Compound  Space group  Case  Functional  Remark  Defect formation energy [eV]
Nb14PtSn  Cmmm  neutral Sn-on-Nb antisite (site 5 of 6), 32-atom cell, from the pure elements  DFT-LDA  doubtful: it includes the strain energy of another functional's geometry  -0.3